DFT results

Bi$_{2}$O$_{2}$Se (No. 139), electron transport by PBEsol on HSE06 bands with spin–orbit coupling (remark: The power factor isn't converged with the carriers' mesh of wavevectors) => μ$_{drift}$ (∥ a, 300 K) 400 cm²/(V s), c-axis drift mobility (300 K) 150 cm²/(V s)